PW91 predicts that titanium nitride (TiN) has a D(E) averaged from about 0.2 eV below to about 0.2 eV above E_F of 0.408 states/eV per atom and a mean Fermi velocity ⟨v_F⟩ of 7.226 10⁵ m/s.

r2SCAN meta-GGA gives fcc titanium a D(E) averaged from about 0.2 eV below to about 0.2 eV above E_F of 1.516 states/eV per atom and a mean Fermi velocity ⟨v_F⟩ of 3.494 10⁵ m/s.

rSCAN predicts that cubic VNiSi (F-43m) has a D(E) averaged from about 0.2 eV below to about 0.2 eV above E_F of 1.140 states/eV per atom, a mean Fermi velocity ⟨v_F⟩ of 1.467 10⁵ m/s, a spin polarisation in the vicinity of the Fermi level of 94.80 % and a max. atomic spin moment m_s of 0.907 Bohr magnetons.

DFT (PBE) predicts that WVS3Se (P3m1) has a D(E) averaged from about 0.2 eV below to about 0.2 eV above E_F of 0.201 states/eV per atom, a spin polarisation in the vicinity of the Fermi level of -37.57 % and a max. atomic spin moment m_s of 1.051 Bohr magnetons.

DFT (PBEsol) predicts that trigonal CoNiSi (P3m1) has a D(E) averaged from about 0.2 eV below to about 0.2 eV above E_F of 0.721 states/eV per atom.

DFT (PBE) gives InAlBi2 (R-3m) (on the lattice of InAlSb2) a D(E) averaged from about 0.2 eV below to about 0.2 eV above E_F of 0.514 states/eV per atom and a mean Fermi velocity ⟨v_F⟩ of 9.338 10⁵ m/s.

DFT (PBE) gives body-centered cubic potassium a D(E) averaged from about 0.2 eV below to about 0.2 eV above E_F of 0.746 states/eV per atom and a mean Fermi velocity ⟨v_F⟩ of 8.349 10⁵ m/s.

DFT (PBEsol) gives cubic NbMo (Pm-3m) a D(E) averaged from about 0.2 eV below to about 0.2 eV above E_F of 0.561 states/eV per atom and a mean Fermi velocity ⟨v_F⟩ of 8.682 10⁵ m/s.